Simulation summary

Calculations on a Fm-3m Li2Se(111)/P6_3/mmc SrCuAs(0001) stack with r2SCAN+rVV10 yield a work of separation W_sep of 1.16 J/m2, a shortest film–substrate distance of 2.73 Å and an interfacial dipole energy of 0.603 eV. Calculations on a P4_2/mnm SnO2(101)/Pbam PbZrO3(011) stack with r2SCAN+rVV10 yield a work of separation W_sep of 1.47 J/m2, a shortest film–substrate distance of 2.00 Å and an interfacial dipole energy of 0.676 eV. Calculations on Cmcm SrSn(111) on Fm-3m NaF(100) with r2SCAN+rVV10 (remark: this method failed a lab check: work of separation) yield a work of separation W_sep of 0.359 J/m2. With r2SCAN+rVV10, we obtain for a P2_1/c HfO2(11-1)/P4/ncc Sr3SiO5(101) stack a work of separation W_sep of 2.14 J/m2, a shortest film–substrate distance of 1.99 Å and an interfacial dipole energy of 1.89 eV. With r2SCAN+rVV10, we obtain for a P-4m2 Ga2AsP(001) [zincblende (100)]/R-3m NaInS2(10-14) stack a work of separation W_sep of 0.832 J/m2, a shortest film–substrate distance of 2.54 Å and an interfacial dipole energy of 1.09 eV. Calculations on a P2_1/c Pb2O3(10-1)/Fd-3m ZnGa2O4(110) stack with r2SCAN+rVV10 yield a work of separation W_sep of 1.63 J/m2, a shortest film–substrate distance of 1.83 Å and an interfacial dipole energy of -1.16 eV. Calculations on a Pa-3 PdAs2(100)/Fm-3m TiN(100) stack with r2SCAN+rVV10 yield a work of separation W_sep of 1.49 J/m2, a shortest film–substrate distance of 2.64 Å and a work function of PdAs2 minus that of TiN of 2.38 eV. Calculations on a Fm-3m Pt(111)/P2/c MgWO4(010) stack with r2SCAN+rVV10 (remark: this method failed a lab check: work of separation) yield a work of separation W_sep of 0.734 J/m2. Calculations on a Fm-3m Co2MnSn(100)/Pm-3m BaZrO3(100) stack with r2SCAN+rVV10 (remark: this method failed a lab check: work of separation) yield a work of separation W_sep of 2.75 J/m2. With r2SCAN+rVV10, we obtain for a Pnma CaZrO3(001)/Cmc2_1 Sr2Nb2O7(010) stack a work of separation W_sep of 1.12 J/m2, a shortest film–substrate distance of 2.33 Å and an interfacial dipole energy of -0.0799 eV. With r2SCAN+rVV10, we obtain for the Ag(111)/Sr-terminated SrHfO3(101) interface (remark: this method failed a lab check: a work of adhesion's change between two substrates) a work of separation W_sep of 0.720 J/m2, an effective work of adhesion min(W_sep, 2γ_metal) of 0.720 J/m2 and a θc of 115 deg. Calculations on P63/mmc BN(0001) on P63/mmc MoSe2(0001) with r2SCAN+rVV10 yield a work of separation W_sep of 0.352 J/m2, a shortest film–substrate distance of 3.47 Å and an interfacial dipole energy of -0.220 eV. With r2SCAN+rVV10, we obtain for Fdd2 Ag2O3(010) on C2221 Y3TaO7(010) a work of separation W_sep of 1.29 J/m2, a shortest film–substrate distance of 1.93 Å and an interfacial dipole energy of 0.148 eV. Calculations on a Fm-3m TiC(100)/Fm-3m Pb(111) stack with r2SCAN+rVV10 yield a work of separation W_sep of 1.34 J/m2, a shortest film–substrate distance of 2.43 Å and a work function of TiC minus that of Pb of 0.953 eV. With r2SCAN+rVV10, we obtain for a P4_2/mnm IrO2(101)/P4_2/mnm RuO2(101) stack, lattice match 3 a work of separation W_sep of 4.16 J/m2, a shortest film–substrate distance of 1.98 Å and a work function of IrO2 minus that of RuO2 of 0.0249 eV. With r2SCAN+rVV10, we obtain for Fm-3m CaF2(110) on F-43m SiC(110) a work of separation W_sep of 1.17 J/m2, a shortest film–substrate distance of 1.70 Å and an interfacial dipole energy of -3.17 eV. With r2SCAN+rVV10, we obtain for a Fm-3m RbCl(100)/I4/mmm Ca4Sb2O(001) stack a work of separation W_sep of 0.621 J/m2, a shortest film–substrate distance of 2.90 Å and an interfacial dipole energy of -1.86 eV. Calculations on a P4/mbm KAlF4(001)/P6_3mc ZnO(10-10) stack with r2SCAN+rVV10 yield a work of separation W_sep of 0.414 J/m2, a shortest film–substrate distance of 2.52 Å and an interfacial dipole energy of -1.43 eV. With r2SCAN+rVV10, we obtain for a P6/mmm FeSn(0001)/P-3m1 MgBr2(0001) stack (remark: this method failed a lab check: work of separation) a work of separation W_sep of 0.238 J/m2. Calculations on a Fm-3m NaCl(100)/P2_1/c ZnAs2(100) stack with r2SCAN+rVV10 yield a work of separation W_sep of 0.229 J/m2, a shortest film–substrate distance of 3.04 Å and an interfacial dipole energy of -0.660 eV. Calculations on Cmcm ScSi(010) on P6/mmm YGa2(11-20) with r2SCAN+rVV10 yield a work of separation W_sep of 1.92 J/m2, a shortest film–substrate distance of 2.71 Å and a work function of ScSi minus that of YGa2 of -1.74 eV. Calculations on Pnma YCrO3(100) on F-43m InP(110) with r2SCAN+rVV10 yield a work of separation W_sep of 0.768 J/m2, a shortest film–substrate distance of 1.67 Å and an interfacial dipole energy of -0.00220 eV. Calculations on a Fm-3m Mg2Si(111)/C2/m MnPS3(001) stack with r2SCAN+rVV10 yield a work of separation W_sep of 0.434 J/m2, a shortest film–substrate distance of 2.54 Å and an interfacial dipole energy of -1.28 eV. Calculations on P-3m1 MgCl2(0001) on Fm-3m LiCl(100) with r2SCAN+rVV10 yield a work of separation W_sep of 0.173 J/m2, a shortest film–substrate distance of 3.45 Å and an interfacial dipole energy of 0.0906 eV.